DFT results

Calculations on trigonal ordered Cs1.5Na0.5AgH3 (P-3m1) with DFT (r2SCAN) yield an electron effective mass of 1.50 m_e.
With DFT (r2SCAN), we obtain for GdPtP (P-6m2) an electrons per atom (filled shells, Gd 5d) of 2.1, a band centre from the Fermi level (filled shells, Gd 5d) of -3.21 eV, an electrons per atom (filled shells, Gd 4f) of 7.1, a band centre from the Fermi level (filled shells, Gd 4f) of -5.41 eV, an electrons per atom (filled shells, Pt 5d) of 8.9 and a band centre from the Fermi level (filled shells, Pt 5d) of -3.98 eV.
With r²SCAN+rVV10, we obtain for orthorhombic S4Sr3Y (Cmmm) a mean Bader charge (Sr) of 1.45 e, a mean Bader charge (Y) of 1.90 e and a mean Bader charge (S) of -1.57 e.
With r²SCAN+U, we obtain for monoclinic CrFe3Li3O8 (C2/m) a magnetisation of 0.24 T.